First-principles data

Task: estimate the DFT-PBEsol result for MgBeGe$_2$P$_4$ in I-4 (+2% biaxial strain parallel to (110)).
Answer: frequency of the lowest Γ-point optical mode (negative values denote imaginary frequencies) 113.1 cm-1

Task: estimate the SevenNet-0 (machine-learned potential) result for Li4Ta3NbO12 in Im-3m.
Answer: frequency of the lowest Γ-point optical mode (negative values denote imaginary frequencies) -256.3 cm-1

Task: estimate the DFT-PBEsol result for BeCdSe$_2$ in Cm (under an applied pressure of 1 GPa).
Answer: frequency of the lowest Γ-point optical mode (negative values denote imaginary frequencies) 36.57 cm-1, direction-averaged optical dielectric constant 7.023 and zero-frequency electronic refractive index (directional average) 2.650

Q: What does MACE-MPA-0 (machine-learned potential) give for AuZn$_5$ in P-62m (-0.5% biaxial strain parallel to (0001))?
A: The frequency of the lowest Γ-point optical mode (negative values denote imaginary frequencies) is 57.66 cm-1.

Task: estimate the HSEsol result for SrPdZnAl2 in I4mm, #107.
Answer: frequency of the lowest Γ-point optical mode (negative values denote imaginary frequencies) 100.7 cm-1

Q: What does DFT (r2SCAN) give for CaSb$_2$SnO$_6$ in R3 (under +0.75% shear between [1-100] and [0001])?
A: The frequency of the lowest Γ-point optical mode (negative values denote imaginary frequencies) is 36.10 cm-1, the direction-averaged optical dielectric constant is 3.765 and the zero-frequency electronic refractive index (directional average) is 1.940.

Q: What does DFT-PBEsol give for Mn3Ge in I4/mmm (+0.5% biaxial strain in the (100) plane) (remark: not the ground state)?
A: The frequency of the lowest Γ-point optical mode (negative values denote imaginary frequencies) is 216.0 cm-1.

Task: estimate the rev-vdW-DF2 result for ZnGeSe2 in R3m.
Answer: frequency of the lowest Γ-point optical mode (negative values denote imaginary frequencies) 37.79 cm-1

Q: What does MEAM (force field) give for L12 FePt3 in Pm-3m (+3% uniaxial strain along [110]) (remark: not the ground state)?
A: The frequency of the lowest Γ-point optical mode (negative values denote imaginary frequencies) is 111.1 cm-1.

Task: estimate the DFT (r2SCAN) result for Zr5In in Cmmm.
Answer: frequency of the lowest Γ-point optical mode (negative values denote imaginary frequencies) 105.1 cm-1

Q: What does DFT-PBEsol give for MgInBr$_2$Cl in P4/mmm (under uniaxial strain of +2% in the [110] direction)?
A: The frequency of the lowest Γ-point optical mode (negative values denote imaginary frequencies) is -31.42 cm-1.

Q: What does SevenNet-0 (machine-learned potential) give for TaCuPtPd in I-4m2?
A: The frequency of the lowest Γ-point optical mode (negative values denote imaginary frequencies) is 100.3 cm-1.